Computed values

When the aqueous cleavage of the In-As bond of In(OH)2(H2O)-AsH2 (a cluster model of InAs) by water (3 further explicit waters, in pure water, hydrolysis) is calculated with ωB97M-V/SMD//B3LYP-D4 (remark: this method missed its lab check; the metal has fewer neighbors than in many solids, so may react far more easily than its film; the metal may hold too few waters; ωB97M-V's barriers on metals are below measured ones), the common logarithm of the transition-state theory (TST) rate per bond per second in pure water at 25 °C is -5.6.
When HF2⁻ attack on cluster-modeled low-k organosilicate (Si(CH3)(OH)2-OSiH3) in water with Si-O bond rupture (6 further explicit waters, etchant at 1 mol/L, associative path) is calculated with PBE0-D3(BJ)/SMD//B3LYP-D4 (remark: this method missed its lab check; the change with temperature is unreliable), the log10 of the pseudo-first-order Eyring rate constant per bond in s⁻¹ at 80 °C and 1 mol/L etchant is 2.0.
When the aqueous cleavage of the Si-O bond of Si(OH)3-OC(O)CH3 (a cluster model of deposited SiO2) by H3PO4 (3 further explicit waters, etchant at 1 mol/L, associative path) is calculated with PBE0-D3(BJ)/SMD//B3LYP-D4 (remark: this method missed its lab check; the change with temperature is unreliable), the log10 of the pseudo-first-order Eyring rate constant per bond in s⁻¹ at 80 °C and 1 mol/L etchant is 6.0 and the log10 of the pseudo-first-order Eyring rate constant per bond in s⁻¹ at 160 °C and 1 mol/L etchant is 5.2.
We ran r2SCAN-D4/SMD//B3LYP-D4 on Si-Ge bond breaking by H2O in the water-solvated Si(GeH3)(OH)2-GeH3 cluster model of SiGe (2 further explicit waters, in pure water, associative path) (remark: this method missed its lab check; the change with temperature is unreliable; ωB97M-V's barriers for Ge and SiGe are far above those from measured etch rates) and found that its common logarithm of the transition-state theory (TST) rate per bond per second in pure water at 80 °C is 1.8 and its common logarithm of the transition-state theory (TST) rate per bond per second in pure water at 160 °C is 2.4.
We ran r2SCAN-D4/SMD//B3LYP-D4 on the wet-etch step in which aqueous F⁻ breaks the Ge-O bond of the GeO cluster model Ge(OH)-OGeOH (3 further explicit waters, etchant at 1 mol/L, associative path) (remark: this method missed its lab check; the change with temperature is unreliable; counts from a minimum that may not be reached) and found that its log10 of the pseudo-first-order Eyring rate constant per bond in s⁻¹ at 80 °C and 1 mol/L etchant is 3.1.
We ran ωB97M-V/C-PCM//B3LYP-D4 on hydrolytic cleavage of the indium–arsenic bond of the InAs model compound In(OH)2(H2O)-AsH2 by H3O⁺ in aqueous acid (no further explicit waters, etchant at 1 mol/L, hydrolysis) (remark: this method missed its lab check; the change with temperature is unreliable; the metal has fewer neighbors than in many solids, so may react far more easily than its film; the metal may hold too few waters; with so few waters the barrier may be far off; ωB97M-V's barriers on metals are below measured ones) and found that its log10 of the pseudo-first-order Eyring rate constant per bond in s⁻¹ at 80 °C and 1 mol/L etchant is -8.8 and its log10 of the pseudo-first-order Eyring rate constant per bond in s⁻¹ at 160 °C and 1 mol/L etchant is -5.1.
We ran ωB97M-V/C-PCM//B3LYP-D4 on the aqueous cleavage of the Ge-Ge bond of GeH(GeH3)2-GeH3 (a cluster model of germanium) by F⁻ with NH4⁺ (3 further explicit waters, etchant at 1 mol/L, its parts already together, direct path with no adduct) (remark: this method missed its lab check; the change with temperature is unreliable; ωB97M-V's barriers for Ge and SiGe are far above those from measured etch rates) and found that its log10 of the pseudo-first-order Eyring rate constant per bond in s⁻¹ at 80 °C and 1 mol/L preassociated etchant is -11.4.
When the wet-etch step in which aqueous F⁻ breaks the In-N bond of the InN cluster model InF2(H2O)-NHIn(OH)2(H2O) (3 further explicit waters, etchant at 1 mol/L, a path on which the metal first binds the new group) is calculated with PBE0-D3(BJ)/SMD//B3LYP-D4 (remark: this method missed its lab check; the change with temperature is unreliable; the metal has fewer neighbors than in many solids, so may react far more easily than its film; the metal may hold too few waters; ωB97M-V's barriers on metals are below measured ones; forms with a further bridge, which can be much lower, were left out), the log10 of the pseudo-first-order Eyring rate constant per bond in s⁻¹ at 80 °C and 1 mol/L etchant is 1.8.